| Crystal | Space group | Theory | Result |
|---|---|---|---|
| Ta2CN | P63/mmc | DFT-r2SCAN | formation energy -0.91 eV/atom |
| Sr2MnMoO6 | I4/m | DFT-r2SCAN | magnetic moment 0.00 μ_B/atom |